- PtBe4Al in P-6m2: DFT-r2SCAN Drude plasma frequency calculated with r2SCAN 2.07 eV, 300 K resistivity of 8-nm-wide square nanowires calculated with the r²SCAN functional 126.2 μΩ-cm, ρph(77 K) from Ziman's formula with r2SCAN 6.56 μΩ-cm, Drude momentum relaxation time at T = 300 K calculated with r²SCAN 17.6 fs, temperature coefficient of resistivity (TCR) due to electron-phonon scattering at 300 K 0.432 % per K, r2SCAN electrical resistivity anisotropy ratio (max/min) 1.05
- GaAl5Te9 in Cm, #8, gap: HSE06, wavelength: 589, thickness: 500: r2SCAN with independent particles and HSE06's gap, where absorption reaches 1 per μm (remark: by direct transitions alone, 0.28 eV above the indirect gap) absorption onset (α = 1 μm⁻¹) 1.65 eV
- CuBe2AlTe4 in I-42m, #121: r2SCAN+rVV10 magnetic moment per atom 0.00 μ_B/atom
- monoclinic LaNbO4: an independent-particle absorption spectrum (r2SCAN, shifted to HSE06's gap) calculated absorption onset offset E_onset − Eg 0.09 eV, birefringence at a wavelength of 589 nm 0.089, 589 nm refractive index 2.12; vs experimental value: refractive index 2.077 (fergusonite, single crystal, least principal value)
- alabandite (MnS): HSE06, on the structure from r2SCAN+rVV10 high-frequency relative permittivity 7.09; vs experimental value: electronic permittivity 6.2 (α)
- Eu2Cu3Ag6In8 in R-3m: DFT-r2SCAN volume per atom 20.4 Å³ per atom
- Sc3TiN4 in Cmmm, #65, spin-orbit: if heavy: phonons alone in r2SCAN, at 300 K intrinsic (phonon-limited) resistivity ρ at 300 K 14.89 μΩ-cm, electron mean free path λ at 300 K (r2SCAN, with any SOC correction) 11.8 nm
- Zr4Ti4Re in R3, #146, spin-orbit: if heavy: Eliashberg theory (on r2SCAN's linear response, with PBEsol's spin-orbit correction) coherence length ξ of the defect-free superconductor 21 nm, relative spread of the superconducting gap over the Fermi surface (r2SCAN, with any SOC correction) 19 %, λ⟨ω²⟩ (r2SCAN, with any SOC correction) 241 meV²
- α-Ga2O3 in R-3c, #167, temperature: 300, bands: hse06, carriers: electrons, doping: 19: AMSET (r2SCAN's bands fitted to HSE06's, with spin-orbit coupling) AMSET-predicted Seebeck coefficient α at 300 K for 10¹⁹ cm⁻³ electron doping -109 μV K⁻¹, n-type PF_max at 300 K calculated with AMSET 4.2 μW/(cm K²), AMSET-calculated best-axis power factor (PF) at 300 K, maximized over electron concentration 4.3 μW/(cm K²), n-type power factor anisotropy at 300 K (AMSET, best-axis peak over worst-axis value at the same doping) 1.0, maximum n-type thermoelectric figure of merit at 300 K for an assumed κL 0.12
- TiSnCl6 in R3, #146: r2SCAN+rVV10 crystallographic density Dx 3.15 g/cm³, decomposition energy (negative if stable) 40 meV per atom, cohesion energy 3.63 eV per atom
- Sn19Ge4 in I-43m, #217: DFT-HSE06 calculated minimum direct band gap 0.75 eV
- Mg6TaO8 in Cmme, #67, gap: G0W0, wavelength: 589, thickness: 500: G0W0 from r2SCAN calculated G0W0 band gap to which the spectrum is shifted 2.42 eV, calculated G0W0 band gap 2.42 eV
- Rh3Ge2 in Cmcm, #63: DFT-PBEsol volume per atom 14.4 Å³ per atom
- CaHfO3 in R3c: DFT-HSE06 calculated Eg 6.41 eV
- LiIn2Ga4 in Fmmm, #69, (120)-oriented surface: DFT-r2SCAN surface energy γ 0.51 J/m^2
- GeSiAs2 in R3m, #160, temperature: 300: r2SCAN+D4 c-axis κ_lat at 300 K from first-principles Boltzmann transport (r²SCAN) 2.87 W m⁻¹ K⁻¹
- Ba4Pd3Cu3 in R3m, #160, (0001)-oriented surface: r2SCAN+rVV10 surface energy γ 0.27 J/m^2
- Se2S in P21/c, #14: DFT-HSE06 calculated Eg 2.38 eV
- tetragonal chalcocite (Cu2S), temperature: 600, carriers: holes, doping: 19: DFT-r2SCAN longitudinal elastic constant supplied to AMSET 146 GPa
- YVO4 in I41/amd, temperature: 600: r2SCAN+U κph ∥ c (600 K, BTE, r2SCAN with Hubbard U) 5.74 W m⁻¹ K⁻¹
- TlMoF4 in P21/c, #14: DFT-r2SCAN crystallographic density Dx 6.17 g/cm³, decomposition energy (negative if stable) 25 meV per atom, cohesion energy 4.27 eV per atom
- MgZnTe2 in Pna21: DFT-HSE06 formation energy per atom -0.82 eV per atom
- Ag2MgGeS4 in I-4, #82, (110)-oriented surface: DFT-r2SCAN surface energy γ 0.62 J/m^2
- PbSn2GeTe4 in Cm: r2SCAN+rVV10 lattice contribution to the thermal conductivity at 300 K, maximized over direction (Boltzmann equation, r2SCAN functional) 1.16 W m⁻¹ K⁻¹
- NaZr2Ni2BiSb2 in P3m1, #156, temperature: 300: Boltzmann equation in PET-MAD, on a structure that the potential relaxed and DFT didn't orientationally averaged κph at T = 300 K from the BTE with MLIP force constants 2.73 W m⁻¹ K⁻¹, lattice thermal conductivity along the most conductive direction at 300 K from the Boltzmann transport equation with a machine-learned potential 3.79 W m⁻¹ K⁻¹, MLIP-BTE phonon thermal conductivity at 300 K, minimised over all directions 0.61 W m⁻¹ K⁻¹, κL anisotropy (max/min) at 300 K from the phonon BTE with an ML potential 6.19, isotopically pure mean κL at 300 K (MLIP, BTE) 2.76 W m⁻¹ K⁻¹, average phonon broadening relative to mode frequency at 300 K from the BTE with a machine-learning force field 1.30 %
- ScInSnSe4 in R3m, #160, gap: HSE06, wavelength: 365, period: 100, width: 30, height: 150: Meep, on r2SCAN with the gap of HSE06 wire-grid polarisation extinction ratio for 365 nm light 42.8 dB, optical transmission through the wire-grid polarizer (WGP) at 365 nm 60 %
- Ni2TiTe2 in P-3m1, #164: DFT-PBEsol volume per atom 19.9 Å³ per atom
- MgCd2ZnSb4 in Pc: DFT-HSE06 calculated minimum direct band gap 0.75 eV
- TiNbO4 in I41md, double counting: following, bands: r2scan, kelvin: 600, wavelength: 5000: r2SCAN+DMFT at 600 K with no U on the anions, paramagnetic lowest plasmon energy ħω_p from DMFT (highest-conductivity or averaged polarization) 1.71 eV
- TlBO2 in R-3: r2SCAN+rVV10 formation energy per atom -1.95 eV per atom
- TiV3C4 in R-3m, spin-orbit: if heavy: anisotropic Eliashberg theory in r2SCAN anisotropic Eliashberg Tc (r2SCAN, with any spin-orbit correction) 16.7 K
- AgGaAl4 in Cmcm: DFT-r2SCAN hyperbolic bandwidth 0.00 eV, metric chroma (C*) 0.0, CIE 1976 lightness (L*) 95, a* 0.00, CIELAB b* 0.0, lowest principal plasma energy 6.82 eV